Calculated properties

CCSD(T)//PBE0-D3(BJ) run on the gas-phase reaction ZnH(tBu) → ZnH2 + Me2C=CH2 (remark: not checked against measurements) finished: 298 K reaction enthalpy = 81.8 kJ mol⁻¹
ωB97M-V//PBE0-D3(BJ) run on gas-phase reaction SiH3(NiPr2) + H2O → SiH3(OH) + HNiPr2 (remark: not checked against measurements) finished: 298 K reaction enthalpy = -44.2 kJ mol⁻¹, ΔGr at 298 K and 1 bar = -51 kJ mol⁻¹, ΔGr at 500 K and 1 bar = -56 kJ mol⁻¹, ΔGr at 700 K and 1 bar = -61 kJ mol⁻¹